Simulation summary

Compound	Space group	System	Functional	Result
Ca<sub>2</sub>MnBr<sub>6</sub>	-	Te on the Br site (TeBr) (next to 2 Ca and 1 Mn) in a sheet, 1 of 18 replaced	DFT (r2SCAN)	cell parameter a 4.120 Å; lattice parameter b 21.46 Å; z<sub>max</sub> − z<sub>min</sub> of the atomic positions 3.433 Å; average distance from the dopant site to its 3 nearest neighbors 2.960 Å; per-atom area change ΔA/A<sub>0</sub> 0.304 %
ordered HfS<sub>1.6</sub>Se<sub>0.4</sub>	P3m1	-	r2SCAN+D3(BJ)	cell parameter a 3.653 Å; c 29.73 Å
BaMgAu2Zn2	C2/m	-	DFT (r2SCAN)	cell parameter a 7.838 Å; lattice parameter b 4.525 Å; c 7.611 Å
Sn2Ge2SeTe3	R3m	Bi substituting for Ge (next to 3 Se and 3 Te), 1 in 8	DFT (PBEsol)	cell parameter a 4.269 Å; c 42.42 Å; average distance from the dopant site to its 6 nearest neighbors 3.050 Å; relative change in volume per atom 1.364 %
full-Heusler MnFe<sub>2</sub>Si	-	Cd on the Si site (CdSi), 1 of 8 replaced	DFT (PBEsol)	cell parameter a 5.558 Å; average distance from the dopant site to its 8 nearest neighbors 2.546 Å; relative change in volume per atom 2.120 %
B2 VRu	Pm-3m	In substituting for V, 25% In	DFT (r2SCAN)	cell parameter a 3.051 Å; average distance from the dopant site to its 8 nearest neighbors 2.642 Å; relative change in volume per atom 6.684 %
Na<sub>2</sub>YTlBr<sub>6</sub>	R3	Pb on the Tl site (PbTl), 1 of 4 replaced	hybrid DFT (HSE06)	cell parameter a 7.584 Å; c 20.70 Å; relative change in volume per atom -0.004 %
Pd<sub>3</sub>In<sub>7</sub>	Im-3m	Mg on the Pd site (MgPd), 1 of 12 replaced	DFT (r2SCAN)	cell parameter a 9.547 Å; average distance from the dopant site to its 9 nearest neighbors 2.928 Å; relative change in volume per atom 1.517 %
ScPdGa4	P21/m	Zn substituting for Ga (5-fold site), 1 in 16	DFT (r2SCAN)	cell parameter a 4.103 Å; lattice parameter b 6.650 Å; c 7.747 Å; average distance from the dopant site to its 5 nearest neighbors 2.599 Å; relative change in volume per atom -0.271 %
Mg<sub>2</sub>Al<sub>2</sub>Se<sub>3</sub>Te<sub>2</sub>	P-3m1	-	r2SCAN+D3(BJ)	cell parameter a 4.030 Å; c 16.54 Å
ordered Sc<sub>0.4</sub>Ga<sub>0.2</sub>Al<sub>0.4</sub>N	F222	-	hybrid DFT (HSE06)	cell parameter a 4.584 Å; lattice parameter b 4.583 Å; c 23.08 Å; ρ<sub>calc</sub> 3.886 g/cm³; average nearest-neighbor distance 1.970 Å; average distance from Sc to its 4 nearest neighbors 2.078 Å
AuInSb	F-43m	-	DFT (r2SCAN)	cell parameter a 6.719 Å; ρ<sub>calc</sub> 9.495 g/cm³; average nearest-neighbor distance 2.909 Å; closest atom–atom distance 2.909 Å